Calculated properties

- C interstitial solute at the Sigma 5 (310) symmetric tilt grain boundary with tilt axis [001] in CsCl-type RuAl, most stable interstitial site, one solute atom per 0.84 nm²: r²SCAN (remark: not checked against measurements) E_seg relative to a bulk RuAl interstitial site (negative = bound) -0.82 eV